the tetragonal AgCuZnGeTe<sub>4</sub>(110) surface (space group #82) was studied in r2SCAN+rVV10, where its γ<sub>surf</sub> equals 0.5 J/m2.
Within hybrid DFT (HSE06), orthorhombic MnVO<sub>4</sub> (space group #63) is found to have a calculated minimum vertical gap between the valence and conduction bands of 1.71 eV.
Within r2SCAN+U, the rhombohedral BaSr<sub>2</sub>V<sub>2</sub>O<sub>8</sub>(0001) surface (space group #166) is found to have a γ<sub>surf</sub> of 0.8 J/m2.
Within DFT (r2SCAN), the monoclinic Hf<sub>4</sub>C<sub>2</sub>N(201) surface (space group #12) is found to have a γ<sub>surf</sub> of 2.3 J/m2.